Sc3ZnN (Cmmm) | r2SCAN | reflectance (450 nm) 47 % | reflectance (550 nm) 47 % | reflectance (633 nm) 45 % | reflectance (650 nm) 44 %
MgPt9In2 (P4/mmm, #123) | r2SCAN | nearest neighbours (Mg–Pt) 2.77 Å | nearest neighbours (Pt–Pt) 2.77 Å | nearest neighbours (Pt–In) 2.82 Å
LaBi5 (Cmmm, #65) | r²SCAN+rVV10 | mean Bader basin volume (La) 24.2 Å³ | mean Bader basin volume (Bi) 32.6 Å³
Bi2Se3 (C2/m, #12) | r²SCAN+rVV10 | hole density of states mass 1.5 m_e | effective density of valence states at 300 K 4.5e+19 per cm³ | distance to the next valence band 0.15 eV
La2Ni4SbAs3 (P-4m2, #115) | r2SCAN | mean Bader charge (La) 1.55 e | mean Bader charge (Ni) -0.21 e | mean Bader charge (Sb) -0.10 e | mean Bader charge (As) -0.72 e
PuOs2 (P63/mmc) | r2SCAN | magnetisation 0.88 T | spin polarisation at Fermi level 27 %
FrTi2Cl7 (P21/m, #11) | r²SCAN+U+rVV10 | calculated least direct gap 1.92 eV | calculated band gap with spin-orbit coupling 1.91 eV
ScSi (Cmcm, #63) | r2SCAN | bulk modulus 104 GPa
Ho4Ni2InGe4 (C2/m, #12) | r2SCAN | elastic constant (C46) 6.1 GPa
Sc3Mg2Pd3 (Immm) | r2SCAN | energy of formation -0.7 eV per atom
RbAm2SbS8 (Cm, #8) | r²SCAN+rVV10 | band centre from the Fermi level (filled shells, Sb 5s) -8.37 eV | electrons per atom (filled shells, Sb 5p) 2.4 | electrons per atom (filled shells, S 3p) 4.4 | band centre from the Fermi level (filled shells, S 3p) -2.74 eV
Pd2Pt5Ga (Pbam, #55) | r2SCAN | mean interband ε2 from 800 to 2500 nm 74
Fe2Co2Al (R-3m, #166) | r2SCAN | absorption of a small sphere in water (400 to 700 nm) 16 μm²/μm³ | absorption of a small sphere in water (700 to 1350 nm) 6.8 μm²/μm³
Ca11Au4In9 (Cmmm, #65) | r2SCAN | resistivity times mean free path along worst axis 54.4 ×10⁻¹⁶ Ω m²
Ni7CuZn4 (P-1, #2) | r2SCAN | states at the Fermi level per eV per atom of its element (Ni 3d) 0.97 | states at the Fermi level per eV per atom of its element (Cu 3d) 0.17 | states at the Fermi level per eV per atom of its element (Zn 3d) 0.012
RbFe2Te3 (Cmcm) | r²SCAN+rVV10 | electrons per atom (filled shells, Rb 4p) 6.0 | band centre from the valence band top (filled shells, Rb 4p) -11.34 eV | electrons per atom (filled shells, Fe 3d) 6.6 | band centre from the valence band top (filled shells, Fe 3d) -3.25 eV | electrons per atom (filled shells, Te 5s) 1.9 | band centre from the valence band top (filled shells, Te 5s) -10.95 eV